Task: estimate the DFT-HSE06 result for an O dangling bond (backed by one Si) near the interface of SiO2 on the polar faces of 4H-SiC (in a-SiO2 3.3 Å from interface 1, the Si-face 4H-SiC(0001)/a-SiO2 interface) (remark: one site in one model; this method missed its lab check).
Answer: A_iso(17O) of the atom with the highest spin population, q = 0 -34.9 MHz

Task: estimate the DFT-HSE06 result for a Ga vacancy plus added H near the amorphous SiO2/amorphous InGaZnO4 interface (2.6 angstroms inside the InGaZnO4 (amorphous) from interface 1) (remark: one site in one model; this method missed its lab check).
Answer: A_iso(17O) of the atom with the highest spin population, q = +3 -41.6 MHz